Simulation summary

Pr2Mn4Si3Ge (Amm2, No. 38)
functional: HSE06 hybrid DFT
remark: doubtful: it includes the strain energy of another functional's geometry
mixing enthalpy with respect to I4/mmm PrMn2Si2 and I4/mmm PrMn2Ge2: 2.515 meV per atom